{"formula": "Ca3RuO6", "sg": "P21/c", "xc": "r2SCAN", "largest hopping integral in the frontier d bands [eV]": 0.098, "spread of the on-site energies of the frontier d orbitals [eV]": 0.06, "frontier d-electron bandwidth W [eV]": 0.93, "effective lattice dimensionality set by the strong intersite hopping amplitudes": 3}